formula, symmetry, case, functional, remark, result
θ-copper dialuminide, I4/mcm, Hf_Al center, RPBE, not checked against measurements, "Ω_rel 5.3 Å³; slope of the defect formation energy versus biaxial strain in the (001) plane (tensile positive) 16 meV/%; strain coefficient of the formation energy for uniaxial stress along [100], tension positive 5 meV/%"
vanadium disilicide (VSi2), P6222, P_Si center, r²SCAN, -, relaxation volume in a 243-site supercell -1.2 Å³; shortest defect–V distance 2.44 Å; Bader charge of the P defect atom -1.11 e
3C-silicon carbide, F-43m, "Cu_Si center, energetically preferred configuration in each charge state", r²SCAN, not checked against measurements, "relaxation volume in charge state 0 3.1 Å³; rate of change of formation energy with (001) in-plane biaxial tensile strain at charge 0 -59 meV/%; ∂E_form/∂ε for [110] uniaxial loading with free lateral relaxation, tensile strain positive, charge 0 -31 meV/%"
beta-gallium oxide, -, "Ti_Ga center, energetically preferred configuration in each charge state", DD-r2SCAN, not checked against measurements, relaxation volume in charge state 0 3.7 Å³
copper (Cu), Fm-3m, "He_i center, lowest-energy site, He coordinated by 4 Cu", r²SCAN, "rough, from a coarse k-mesh", Ω_rel 11.3 Å³
zinc-blende gallium arsenide, -, "N_As-v_As pair, most stable configuration on the diffusion path", DD-r2SCAN, a rival form or path lies close; the same calculation in r2SCAN missed its lab check, "relaxation volume in charge state +1 with the Fermi level at the valence band maximum -35.2 Å³; charge-state +1 relaxation volume, Fermi level pinned to the conduction band edge -17.0 Å³"
silicon-I, -, "In_Si-F_i pair, energetically preferred configuration in each charge state", r²SCAN, -, "relaxation volume in charge state 0 23.3 Å³; minimum dE_f/dε over defect orientations for biaxial tensile strain in the (001) plane, charge state 0 -183 meV/%; largest (most positive or least negative) strain derivative of the formation energy among defect orientations, (001) biaxial tension, q = 0 -170 meV/%; minimum ∂E_form/∂ε over orientations, uniaxial tension along [110] with lateral relaxation, charge state 0 -120 meV/%; rate of change of the formation energy with uniaxial-stress tensile strain along [110], q = 0, highest value over orientations -51 meV/%"
hcp Ru, P63/mmc, "interstitial H, in the lowest form on its migration path", r²SCAN, the same calculation in PBEsol missed its lab check, Ω_rel 2.2 Å³
AlOs, Pm-3m, "B trapped at a vacancy of Os, B coordination: 7 Os + 1 Al, one Al atom shifted from Al site to Os site", r²SCAN, "rough, from a coarse k-mesh", Ω_rel -3.6 Å³
zirconium monosilicide (ZrSi), Cmcm, off-center N on Si's site, r²SCAN, -, relaxation volume in a 192-site supercell -2.5 Å³; shortest defect–Zr distance 2.03 Å; distance of the N defect atom from the centre of its site 0.89 Å; Bader charge of the N defect atom -1.72 e
monoclinic hafnium oxide, P21/c, "S_O-v_O pair, most stable configuration on the diffusion path", HSE06, a rival form or path lies close; not checked against measurements, relaxation volume in charge state 0 2.4 Å³
B2 ruthenium aluminide, Pm-3m, Y_Ru center, RPBE, not checked against measurements, "Ω_rel 15.0 Å³; slope of the defect formation energy versus biaxial strain in the (001) plane (tensile positive) -192 meV/%; strain coefficient of the formation energy for uniaxial stress along [100], tension positive -66 meV/%"
α-Al2O3, R-3c, "vacancy of O, in its lowest form at each charge", r²SCAN, not checked against measurements, "relaxation volume in charge state +2 with the Fermi level at the valence band maximum 4.0 Å³; charge-state +2 relaxation volume, Fermi level pinned to the conduction band edge 19.9 Å³; change in formation energy per unit tensile biaxial strain in the (001) plane for charge state +2 with the Fermi level at the valence band maximum 58 meV/%; lowest slope of formation energy vs. tensile strain among defect orientations, uniaxial stress along [100], charge +2, Fermi level at the valence band maximum 10 meV/%; strain coefficient of the formation energy (tension positive) for uniaxial loading along [100] with free lateral relaxation, most positive over orientations, charge +2, Fermi level at EV 26 meV/%"
IGZO (InGaZnO4), P2/m, "Li_Zn-N_O pair, ordered cations, ground-state configuration in each charge state", DD-r2SCAN, not checked against measurements, "relaxation volume in charge state +3 with the Fermi level at the valence band maximum 12.8 Å³; charge-state +3 relaxation volume, Fermi level pinned to the conduction band edge 23.9 Å³"
fcc platinum, -, Nb_Pt center, PBEsol, this method missed its lab check, "Ω_rel 1.5 Å³; slope of the defect formation energy versus biaxial strain in the (111) plane (tensile positive) -21 meV/%; strain coefficient of the formation energy for uniaxial stress along [100], tension positive -5 meV/%"
wurtzite GaN, P63mc, "O on N's site next to interstitial H, in its lowest form at each charge", DD-r2SCAN, the pair may not be bound; not checked against measurements, "relaxation volume in charge state +2 with the Fermi level at the valence band maximum 5.1 Å³; charge-state +2 relaxation volume, Fermi level pinned to the conduction band edge 17.2 Å³; change in formation energy per unit tensile biaxial strain in the (001) plane for charge state +2 with the Fermi level at the valence band maximum -148 meV/%; lowest slope of formation energy vs. tensile strain among defect orientations, uniaxial stress along [100], charge +2, Fermi level at the valence band maximum -83 meV/%; strain coefficient of the formation energy (tension positive) for uniaxial loading along [100] with free lateral relaxation, most positive over orientations, charge +2, Fermi level at EV -30 meV/%"